Computed values

| formula | symmetry | case | theory | remark | result |
|---|---|---|---|---|---|
| NbAl5 | P6_322 | - | DFT-r2SCAN | doubtful | N(E) within ~0.4 eV of E_F 0.470 states/eV per atom |
| Co9S8 | Fm-3m | +1.5% biaxial strain in the (110) plane | DFT-PBEsol | - | N(E) within ~0.4 eV of E_F 0.422 states/eV per atom; ΔE vs. the undeformed cell 4.482 meV/atom; avg. in-plane stress (+ = tension) 3.728 GPa |
| CaVCl5 | C2/c | - | DFT-PBE | doubtful | N(E) within ~0.4 eV of E_F 0.422 states/eV per atom; spin polarization P close to the Fermi level 100 % |
| Ir3AgCu4Al8 | Cm | - | DFT-PBE | - | N(E) within ~0.4 eV of E_F 0.310 states/eV per atom |
| NbSiC2 | P3m1 | -0.75% uniaxial strain along [1-100] | DFT-PBEsol | - | N(E) within ~0.4 eV of E_F 0.412 states/eV per atom; ΔE vs. the undeformed cell 0.657 meV/atom; uniaxial stress (tension positive) -2.150 GPa |
| MgVPCl | P4/mmm | on the lattice of MgVPBr | DFT-PBEsol | doubtful | N(E) within ~0.4 eV of E_F 0.754 states/eV per atom |
| Hf2ZrNbO8 | Amm2 | +1% biaxial strain in the (010) plane | rev-vdW-DF2 | doubtful: the average over energy may be far from the value at the Fermi level itself, and can even change the other way | N(E) within ~0.4 eV of E_F 0.302 states/eV per atom |
| Ti5MoN6 | C2/m | -3.6% uniaxial strain along [001] | SCAN | - | N(E) within ~0.4 eV of E_F 0.417 states/eV per atom |